Simulation summary

| compound | symmetry | functional | result |
|---|---|---|---|
| Zr₅TaSi₄ | P4/m, #83 | DFT (PBEsol) | lowest zone-center optical phonon frequency (negative if imaginary) 107.4 cm^-1; phonon resistivity ρ_ph perpendicular to c at T = 300 K 22.15 μΩ·cm; phonon-induced electrical resistivity in the c direction at 300 K 21.21 μΩ·cm; e-ph coupling constant 0.273; conduction-electron mean free path at 300 K 7.468 nm |
| AgZn₃InS₅ | P1, #1 | DFT (r2SCAN) | volume 21.4 Å3/atom |